monoclinic Au2AgCuIn2 [No. 5]; GGA-PBEsol; density of electronic states g(E) within roughly 0.2 eV on either side of the Fermi level: 0.253 states/eV per atom; Drude plasma energy ħω_p averaged over directions: 6.314 eV; (ρλ)_avg over directions: 13.46 10⁻¹⁶ Ω m²
CoInSi [P21/m], +1% biaxial strain in the (010) plane; r²SCAN+rVV10; density of electronic states g(E) within roughly 0.2 eV on either side of the Fermi level: 0.517 states/eV per atom; strain energy: 2.125 meV/atom; mean in-plane stress σ∥ (positive = tensile): 2.239 GPa
Pd2CuSn4 [R-3m], -0.8% biaxial strain in the (10-10) plane; HSE12; density of electronic states g(E) within roughly 0.2 eV on either side of the Fermi level: 0.276 states/eV per atom; strain energy: 1.032 meV/atom; mean in-plane stress σ∥ (positive = tensile): -0.998 GPa
hexagonal YAuIn [No. 189]; HSE06; density of electronic states g(E) within roughly 0.2 eV on either side of the Fermi level: 0.283 states/eV per atom
tetragonal MgLaPd2Si [No. 119], fixed MgLaPd2Ga cell; GGA-PBEsol; density of electronic states g(E) within roughly 0.2 eV on either side of the Fermi level: 0.731 states/eV per atom; Drude plasma energy ħω_p averaged over directions: 4.307 eV; Drude ħω_p (ab-plane component): 4.670 eV; intraband plasma frequency ωp (E ∥ c): 3.469 eV; (ρλ)_avg over directions: 12.23 10⁻¹⁶ Ω m²; basal-plane resistivity scaling figure of merit (ρ0λ): 10.37 10⁻¹⁶ Ω m²
V4NbC4 [I4/m]; HSEsol+SOC; density of electronic states g(E) within roughly 0.2 eV on either side of the Fermi level: 0.469 states/eV per atom
Ti2AuAg3 [P4mm], on the lattice of Sc2AuAg3; GGA-PBEsol; density of electronic states g(E) within roughly 0.2 eV on either side of the Fermi level: 0.641 states/eV per atom; spin polarization near EF: 32.32 %; max. atomic spin moment ms: 0.458 Bohr magnetons
trigonal Sr3N2 [No. 164]; LDA+SOC; density of electronic states g(E) within roughly 0.2 eV on either side of the Fermi level: 0.877 states/eV per atom
tetragonal TaNiIr2 [No. 119]; GGA-PBEsol; density of electronic states g(E) within roughly 0.2 eV on either side of the Fermi level: 1.190 states/eV per atom; Fermi velocity averaged over the Fermi surface: 2.028 10⁵ m/s; polycrystalline shear modulus in the Voigt-Reuss-Hill approximation: 134.1 GPa; Young's modulus (Voigt–Reuss–Hill average): 351.3 GPa; elastic modulus C11: 430.4 GPa; elastic modulus C12: 263.4 GPa
tetragonal LaRu2GeSi [No. 107], fixed LaCo2GeSi cell; HSE12s; density of electronic states g(E) within roughly 0.2 eV on either side of the Fermi level: 0.479 states/eV per atom
hexagonal YPt3B2 [No. 191]; LDA; density of electronic states g(E) within roughly 0.2 eV on either side of the Fermi level: 0.591 states/eV per atom
hexagonal MoRu [No. 187]; HSE06; density of electronic states g(E) within roughly 0.2 eV on either side of the Fermi level: 0.627 states/eV per atom; Fermi velocity averaged over the Fermi surface: 6.740 10⁵ m/s
γ''-NbNi3, -1% axial strain in the [001] direction; MS-PBEl; density of electronic states g(E) within roughly 0.2 eV on either side of the Fermi level: 0.407 states/eV per atom; Fermi velocity averaged over the Fermi surface: 4.127 10⁵ m/s; strain energy: 0.908 meV/atom; uniaxial tensile stress (negative in compression): -2.316 GPa
tetragonal AuCu2AsTe4 [No. 121], fixed AgCu2AsTe4 cell; HSE06; density of electronic states g(E) within roughly 0.2 eV on either side of the Fermi level: 0.072 states/eV per atom
tetragonal Ta4ON [No. 119], fixed Ta4CN cell; HSE06; density of electronic states g(E) within roughly 0.2 eV on either side of the Fermi level: 0.349 states/eV per atom
La2Rh [R-3m], -2.4% biaxial strain in the (0001) plane; rMGGAC; density of electronic states g(E) within roughly 0.2 eV on either side of the Fermi level: 0.971 states/eV per atom; Fermi velocity averaged over the Fermi surface: 3.601 10⁵ m/s
cubic HfCuZn2 [No. 216]; GGA-PBEsol; density of electronic states g(E) within roughly 0.2 eV on either side of the Fermi level: 0.328 states/eV per atom; Fermi velocity averaged over the Fermi surface: 7.147 10⁵ m/s; polycrystalline shear modulus in the Voigt-Reuss-Hill approximation: 41.49 GPa; Young's modulus (Voigt–Reuss–Hill average): 112.6 GPa; elastic modulus C11: 160.4 GPa; elastic modulus C12: 116.7 GPa
tetragonal Zr4Mo [No. 87]; r²SCAN+rVV10; density of electronic states g(E) within roughly 0.2 eV on either side of the Fermi level: 1.170 states/eV per atom
trigonal WTiS3Te [No. 156]; GGA-PBEsol; density of electronic states g(E) within roughly 0.2 eV on either side of the Fermi level: 0.435 states/eV per atom; max. atomic spin moment ms: 0.000 Bohr magnetons
tetragonal La2YGe [No. 123]; LDA; density of electronic states g(E) within roughly 0.2 eV on either side of the Fermi level: 1.253 states/eV per atom; Fermi velocity averaged over the Fermi surface: 3.243 10⁵ m/s
orthorhombic Ti6N [No. 65]; GGA-PBEsol; density of electronic states g(E) within roughly 0.2 eV on either side of the Fermi level: 0.766 states/eV per atom; polycrystalline shear modulus in the Voigt-Reuss-Hill approximation: 81.15 GPa; Young's modulus (Voigt–Reuss–Hill average): 201.5 GPa; ν (Hill average): 0.242; aggregate compressional wave velocity VP: 6.995 km/s; transverse acoustic velocity vT in polycrystalline form: 4.082 km/s
orthorhombic Pb3Ge5 [No. 38]; mBEEF; density of electronic states g(E) within roughly 0.2 eV on either side of the Fermi level: 0.173 states/eV per atom
rhombohedral SrCaPt3Zn [No. 160], +1.5% axial strain in the [1-100] direction; r²SCAN; density of electronic states g(E) within roughly 0.2 eV on either side of the Fermi level: 0.279 states/eV per atom; strain energy: 2.065 meV/atom; uniaxial tensile stress (negative in compression): 2.280 GPa
tetragonal LaIr2B2N [No. 139], +1.6% uniaxial deformation along [001], cell otherwise fixed; r²SCAN+rVV10+SOC; density of electronic states g(E) within roughly 0.2 eV on either side of the Fermi level: 0.194 states/eV per atom; strain energy: 3.581 meV/atom; uniaxial tensile stress (negative in compression): 5.583 GPa
1T-ZrTe2, +3% axial strain in the [11-20] direction; BEEF-vdW; density of electronic states g(E) within roughly 0.2 eV on either side of the Fermi level: 0.275 states/eV per atom; Fermi velocity averaged over the Fermi surface: 3.823 10⁵ m/s; strain energy: 4.803 meV/atom; uniaxial tensile stress (negative in compression): 1.654 GPa
tetragonal RuMo5Al2 [No. 115]; r²SCAN; density of electronic states g(E) within roughly 0.2 eV on either side of the Fermi level: 0.554 states/eV per atom
PdIn [P213]; r²SCAN; density of electronic states g(E) within roughly 0.2 eV on either side of the Fermi level: 0.273 states/eV per atom
tetragonal LaCoNiP2 [No. 119], biaxially strained by +1% in the (001) plane; r²SCAN; density of electronic states g(E) within roughly 0.2 eV on either side of the Fermi level: 0.418 states/eV per atom; spin polarization near EF: 6.95 %; max. atomic spin moment ms: 1.268 Bohr magnetons; strain energy: 1.610 meV/atom; mean in-plane stress σ∥ (positive = tensile): 1.638 GPa
SrPdAg [P-6m2]; GGA-PBEsol; density of electronic states g(E) within roughly 0.2 eV on either side of the Fermi level: 0.329 states/eV per atom; Fermi velocity averaged over the Fermi surface: 8.138 10⁵ m/s; Drude plasma energy ħω_p averaged over directions: 4.893 eV; Drude ħω_p (ab-plane component): 5.394 eV; intraband plasma frequency ωp (E ∥ c): 3.692 eV; (ρλ)_avg over directions: 16.60 10⁻¹⁶ Ω m²
tetragonal MgIrGa [No. 107], biaxially strained by -1% in the (001) plane; HSE06; density of electronic states g(E) within roughly 0.2 eV on either side of the Fermi level: 0.192 states/eV per atom; Fermi velocity averaged over the Fermi surface: 3.082 10⁵ m/s; strain energy: 2.315 meV/atom; mean in-plane stress σ∥ (positive = tensile): -2.522 GPa
Ba2V2Se2OF2 [I4/mmm], -1.5% uniaxial strain along [100]; GGA-PBEsol (remark: not the ground state; doubtful); density of electronic states g(E) within roughly 0.2 eV on either side of the Fermi level: 0.387 states/eV per atom; spin polarization near EF: -14.66 %; max. atomic spin moment ms: 1.573 Bohr magnetons; strain energy: -23.00 meV/atom; uniaxial tensile stress (negative in compression): -3.189 GPa
orthorhombic AuAs [No. 63], fixed AuSb cell; r²SCAN; density of electronic states g(E) within roughly 0.2 eV on either side of the Fermi level: 0.445 states/eV per atom; Fermi velocity averaged over the Fermi surface: 5.850 10⁵ m/s; Drude plasma energy ħω_p averaged over directions: 4.580 eV; (ρλ)_avg over directions: 18.43 10⁻¹⁶ Ω m²